Simulation summary

Compound	Case	Theory	Remark	Result
parallel bilayer of GaSe-type AlSe on HfSe2 with its upper layer shifted 5/12 of the cell's long diagonal from AbC CaaC stacking	stacking letters from the bottom up, uppercase anions and lowercase cations, common strained lattice, AbC AbbA at a shift of 1/3	r2SCAN+rVV10	not checked against measurements	energy relative to AbC AbbA stacking 9.62 meV per unit cell; interlayer spacing between the facing atomic planes 3.288 Å; electrostatic potential step (vacuum above minus below) 87.1 mV
bilayer of GaSe-type GaInS2 (S-In-Ga-S from the bottom) on ZrS2 midway between AbC AbbA and AbC BccB stacking	atomic planes listed from the bottom, A/B/C for anions, layers strained to share one in-plane unit cell	optB86b-vdW	not checked against measurements	energy relative to AbC AbbA stacking 20.22 meV per unit cell; interlayer spacing between the facing atomic planes 3.088 Å; electrostatic potential step (vacuum above minus below) 403.8 mV
bilayer of GaSe-type GaInS2 (S-Ga-In-S from the bottom) on HfSe2 with its upper layer shifted 5/12 of the cell's long diagonal from AbC CaaC stacking	stacking letters from the bottom up, uppercase anions and lowercase cations, common strained lattice, AbC AbbA at a shift of 1/3	r2SCAN+rVV10	not checked against measurements	energy relative to AbC AbbA stacking 11.34 meV per unit cell; interlayer spacing between the facing atomic planes 3.180 Å; electrostatic potential step (vacuum above minus below) -354.7 mV
bilayer of GaSe-type Ga2SeTe (Te-Ga-Ga-Se from the bottom) on SnSe2 in AbC BccB stacking	atomic planes listed from the bottom, A/B/C for anions, layers strained to share one in-plane unit cell	HSE06-D3(BJ) on r2SCAN+rVV10 geometries	not checked against measurements; sensitive to the layer spacing, which this method didn't relax	energy relative to AbC AbbA stacking 8.17 meV per unit cell